| crystal | space group | case | theory | remark | shortest Ar–Se bond length, q = 0 [Å] | shortest Ar–Se bond length, q = -2 [Å] |
|---|---|---|---|---|---|---|
| orthorhombic Sb2Se3 | Pnma | Ar in an interstitial position (Ar_i) | HSE06 hybrid DFT | this charge state isn't settled | 3.04 | 3.08 |